Computed values

We ran PBE0-D3(BJ)//ωB97X-D3(BJ) on the gas-phase dissociative ionization e⁻ + ScCl3(PMe3) → ScCl2(PMe3) + Cl⁺ + 2 e⁻ (remark: not checked against measurements) and found that its thermochemical threshold energy at 0 K is 18.35 eV. We ran PBE0-D3(BJ)//ωB97X-D3(BJ) on the gas-phase dissociative electron attachment e⁻ + PdH(hfac) → Pd(hfac)⁻ + H (hfac: hexafluoroacetylacetonato) (remark: not checked against measurements) and found that its thermochemical threshold energy at 0 K is 0.32 eV. When the gas-phase ion-pair formation e⁻ + YCl2(NEtMe) → YCl2⁻ + NEtMe⁺ (rearranged) + e⁻ is calculated with CCSD(T)//ωB97X-D3(BJ) (remark: not checked against measurements), the thermochemical threshold energy at 0 K is 7.46 eV. When the gas-phase ion-pair formation e⁻ + PH(NEt2)2 → PH(NEt2)⁻ + NEt2⁺ (rearranged) + e⁻ is calculated with ωB97M-V//ωB97X-D3(BJ) (remark: not checked against measurements), the thermochemical threshold energy at 0 K is 7.17 eV. We ran CCSD(T)//ωB97X-D3(BJ) on the gas-phase dissociative ionization e⁻ + InCl2(NMe3) → InCl2⁺ + NMe3 + 2 e⁻ (remark: not checked against measurements) and found that its thermochemical threshold energy at 0 K is 9.34 eV. When electron-impact dissociative ionization of gaseous Ta(vinyl)F4 into neutral TaF4 and C2H3⁺, with 2 electrons leaving is calculated with CCSD(T)//ωB97X-D3(BJ) (remark: not checked against measurements), the thermochemical threshold energy at 0 K is 12.01 eV. We ran CCSD(T)//ωB97X-D3(BJ) on the gas-phase dissociative electron attachment e⁻ + AgCl(PMe3) → AgCl⁻ + PMe3 (remark: not checked against measurements) and found that its thermochemical threshold energy at 0 K is 0.38 eV. When the gas-phase dissociative ionization e⁻ + BMe2(tBu) → BMe2 + tBu⁺ + 2 e⁻ is calculated with B2GP-PLYP-D3(BJ)//ωB97X-D3(BJ) (remark: not checked against measurements), the thermochemical threshold energy at 0 K is 10.60 eV. We ran ωB97M-V//ωB97X-D3(BJ) on the gas-phase ion-pair formation e⁻ + Cu(OH)(iPr-amd) → Cu(OH)⁻ + iPr-amd⁺ (rearranged) + e⁻ (iPr-amd: N,N'-diisopropylacetamidinato) (remark: not checked against measurements) and found that its thermochemical threshold energy at 0 K is 7.38 eV. We ran ωB97M-V//ωB97X-D3(BJ) on the gas-phase ion-pair formation e⁻ + SeMe(tBu) → Se(tBu)⁻ + CH3⁺ + e⁻ (remark: not checked against measurements) and found that its thermochemical threshold energy at 0 K is 10.52 eV. When the gas-phase dissociative ionization e⁻ + MnCp(CO)2(N2) → Mn(CO)2(N2)⁺ + Cp + 2 e⁻ is calculated with PBE0-D3(BJ)//ωB97X-D3(BJ), the thermochemical threshold energy at 0 K is 10.46 eV. When the gas-phase dissociative electron attachment e⁻ + W(C2Me2)(CO)5 → W(CO)5⁻ + MeC≡CMe (C2Me2: 2-butyne) is calculated with ωB97M-V//ωB97X-D3(BJ) (remark: not checked against measurements), the thermochemical threshold energy at 0 K is -0.68 eV. We ran CCSD(T)//ωB97X-D3(BJ) on the gas-phase dissociative ionization e⁻ + WCp(NO) → WCp + NO⁺ + 2 e⁻ (remark: not checked against measurements; some of this molecule's thresholds have a large triples correction; a ground state's spin is unsure; a structure keeps a stray imaginary mode) and found that its thermochemical threshold energy at 0 K is 13.02 eV. When the SbCl2⁻ + t-Bu channel of dissociative electron attachment to gas-phase Sb(tBu)Cl2 is calculated with r2SCAN-D4//ωB97X-D3(BJ) (remark: not checked against measurements; a ground state's spin is unsure), the thermochemical threshold energy at 0 K is 0.23 eV. We ran CCSD(T)//ωB97X-D3(BJ) on the gas-phase ion-pair formation e⁻ + Sc(iPr)Cl2 → ScCl2⁻ + iPr⁺ + e⁻ (remark: not checked against measurements; spin-contaminated) and found that its thermochemical threshold energy at 0 K is 8.74 eV. We ran B2GP-PLYP-D3(BJ)//ωB97X-D3(BJ) on the gas-phase dissociative electron attachment e⁻ + Zr(NCO)(NMe2)3 → Zr(NCO)(NMe2)2 + NMe2⁻ (remark: not checked against measurements) and found that its thermochemical threshold energy at 0 K is 3.51 eV. We ran ωB97M-V//ωB97X-D3(BJ) on the gas-phase dissociative electron attachment e⁻ + SbMe2(OSiMe3) → SbMe2⁻ + OSiMe3 (remark: not checked against measurements) and found that its thermochemical threshold energy at 0 K is 2.85 eV. When the gas-phase ion-pair formation e⁻ + BH(tBu)2 → BH(tBu)⁺ (rearranged) + tBu⁻ + e⁻ is calculated with CCSD(T)//ωB97X-D3(BJ) (remark: not checked against measurements), the thermochemical threshold energy at 0 K is 10.03 eV. When the gas-phase dissociative ionization e⁻ + Y(NH2)(NEtMe)2 → Y(NH2)(NEtMe)⁺ (rearranged) + NEtMe + 2 e⁻ is calculated with B2GP-PLYP-D3(BJ)//ωB97X-D3(BJ) (remark: not checked against measurements), the thermochemical threshold energy at 0 K is 8.75 eV. When the gas-phase ion-pair formation e⁻ + PMe2(OSiMe3) → PMe2⁺ + OSiMe3⁻ + e⁻ is calculated with CCSD(T)//ωB97X-D3(BJ) (remark: not checked against measurements), the thermochemical threshold energy at 0 K is 9.26 eV. We ran PBE0-D3(BJ)//ωB97X-D3(BJ) on the gas-phase ion-pair formation e⁻ + NbF5(NMe3) → NbF5⁻ + NMe3⁺ + e⁻ (remark: not checked against measurements) and found that its thermochemical threshold energy at 0 K is 6.96 eV. We ran B2GP-PLYP-D3(BJ)//ωB97X-D3(BJ) on the gas-phase dissociative electron attachment e⁻ + CoCp(CO)(thf) → CoCp(CO)⁻ + THF (thf: tetrahydrofuran) (remark: not checked against measurements; a ground state's spin is unsure; spin-contaminated) and found that its thermochemical threshold energy at 0 K is -0.54 eV. We ran B2GP-PLYP-D3(BJ)//ωB97X-D3(BJ) on the gas-phase dissociative electron attachment e⁻ + AsH(NEtMe)2 → As(NEtMe)2⁻ + H (remark: not checked against measurements) and found that its thermochemical threshold energy at 0 K is 2.00 eV. When the gas-phase ion-pair formation e⁻ + SbH2(NHtBu) → SbH2⁻ + NHtBu⁺ (rearranged) + e⁻ is calculated with r2SCAN-D4//ωB97X-D3(BJ) (remark: not checked against measurements), the thermochemical threshold energy at 0 K is 5.87 eV. When the gas-phase dissociative electron attachment e⁻ + Pt(MeCp)HMe2 → Pt(MeCp)HMe⁻ + CH3 is calculated with ωB97M-V//ωB97X-D3(BJ) (remark: not checked against measurements), the thermochemical threshold energy at 0 K is 0.77 eV. We ran r2SCAN-D4//ωB97X-D3(BJ) on the gas-phase dissociative electron attachment e⁻ + BPhCl2 → BCl2 + Ph⁻ (remark: not checked against measurements) and found that its thermochemical threshold energy at 0 K is 3.87 eV. When the gas-phase dissociative ionization e⁻ + Si(GeH3)(NMe2)3 → Si(GeH3)(NMe2)2⁺ + NMe2 + 2 e⁻ is calculated with r2SCAN-D4//ωB97X-D3(BJ) (remark: not checked against measurements), the thermochemical threshold energy at 0 K is 9.02 eV. We ran CCSD(T)//ωB97X-D3(BJ) on the gas-phase ion-pair formation e⁻ + Ir(CO)(PMe3) → Ir(CO)⁻ + PMe3⁺ + e⁻ (remark: not checked against measurements; includes a large, rough spin-orbit shift) and found that its thermochemical threshold energy at 0 K is 8.75 eV. When the gas-phase electron-impact process WCl5·py + e⁻ → WCl4·py + Cl⁺ + 2 e⁻ (py: pyridine) is calculated with r2SCAN-D4//ωB97X-D3(BJ) (remark: not checked against measurements), the thermochemical threshold energy at 0 K is 15.98 eV. We ran r2SCAN-D4//ωB97X-D3(BJ) on the gas-phase dissociative ionization e⁻ + IrCp(CO)(NCMe) → IrCp(NCMe)⁺ (rearranged) + CO + 2 e⁻ (NCMe: acetonitrile) (remark: not checked against measurements) and found that its thermochemical threshold energy at 0 K is 8.96 eV. We ran B2GP-PLYP-D3(BJ)//ωB97X-D3(BJ) on the gas-phase dissociative ionization e⁻ + P(NEtMe)2(OH) → P(NEtMe)2 + OH⁺ + 2 e⁻ (remark: not checked against measurements) and found that its thermochemical threshold energy at 0 K is 17.02 eV. When the gas-phase dissociative electron attachment e⁻ + WO2(NEt2)2 → WO(NEt2)2 + O⁻ is calculated with r2SCAN-D4//ωB97X-D3(BJ) (remark: not checked against measurements), the thermochemical threshold energy at 0 K is 5.98 eV.